## gas-phase dissociative electron attachment e⁻ + As(OEt)2 → As(OEt)⁻ + OEt
ωB97M-V//ωB97X-D3(BJ) results
remark: not checked against measurements; a structure keeps a stray imaginary mode
thermochemical threshold energy at 0 K: 2.09 eV

## diamond (C), Ba_C, with 1 × 10²⁰ cm⁻³ of charge-neutral defects
PBEsol (partly with r²SCAN force constants) + T-matrix and Boltzmann transport results
remark: the same calculation in r2SCAN missed its lab check; from a small supercell, whose images affect the defect strongly
lattice thermal conductivity at 300 K (free paths limited by boundaries to 20 nm): 58.0 W/(m K)
lattice thermal conductivity at 300 K (free paths limited by boundaries to 100 nm): 139 W/(m K)
lattice thermal conductivity at 300 K (free paths limited by boundaries to 1000 nm): 232 W/(m K)

## silver at the commensurate interface between Cu(111) and the Ta-terminated (0001) surface of trigonal Ta2N, Γ = 1/0.72 atoms/nm², 13:9 interface supercell, twisted by 13.9°, Ta2N lattice strained -1.2% and -1.2%
DFT (r2SCAN) results
remark: not checked against measurements; an idealized interface, with no sites tried inside the Ta2N
segregation energy from a substitutional site in bulk Cu (negative if bound) (most stable site): -0.14 eV

## single K atom on freestanding pristine monolayer 1T-SnS2
r²SCAN+rVV10 results
remark: this method missed its lab check
binding energy (at its deepest site, against the free atom, positive if bound): 2.75 eV
energy relative to bulk K (at its deepest site): -1.83 eV